First-principles data

Q: What does DFT (r2SCAN) give for Ge4 Ir1 Ni1 in No. 123?
A: The cell volume per atom is 16.2 A^3/atom.

Q: What does DFT (r2SCAN) give for La2Ni3Ge in P-6m2 (+1% biaxial strain in the (0001) plane, other dimensions held)?
A: The softest optical mode frequency at q = 0 (negative if unstable) is 71.50 cm⁻¹.

Q: What does DFT (LDA) give for Ge1 Pt1 Zr1 in No. 186?
A: The density of states N(E) averaged over approximately E_F ± 0.2 eV is 0.261 states/eV per atom.

Q: What does DFT (r2SCAN) give for Ag1 Au2 Zn1 in No. 6?
A: The softest optical mode frequency at q = 0 (negative if unstable) is 22.79 cm⁻¹.

Q: What does hybrid DFT (HSE06) give for Mg3Y3AgSi2 in P-62m?
A: The calculated E_g is 0.00 eV.

Task: estimate the DFT (PBEsol) result for B1 Hg2 Li1 Se4 in No. 82 (ε_biax = +3% in the (001) plane, all other strains zero).
Answer: energy relative to the unstrained structure 13.36 meV/atom and ⟨σ_∥⟩ (tension positive) 2.948 GPa

Q: What does PET-OMat-S (machine-learned potential) give for Ca2Mg3Pd2 in C2/m (+1% biaxial strain in the (001) plane)?
A: The energy relative to the unstrained structure is 0.915 meV/atom and the ⟨σ_∥⟩ (tension positive) is 0.611 GPa.

Q: What does DFT (PBEsol) give for Ag1 Cu4 Sr1 in No. 216?
A: The calculated E_g is 0.00 eV.